Simulation summary

When n-type conduction in BaSrMgP2 (Cmc2_1) is calculated with HSE06+SOC, the maximum power factor divided by relaxation time at 300 K with a Seebeck coefficient magnitude of at least 100 μV/K is 3.5 ×10¹⁰ W/(m K² s), the maximum power factor divided by relaxation time at 600 K with a Seebeck coefficient magnitude of at least 100 μV/K is 9.7 ×10¹⁰ W/(m K² s) and the maximum power factor divided by relaxation time at 900 K with a Seebeck coefficient magnitude of at least 100 μV/K is 22 ×10¹⁰ W/(m K² s).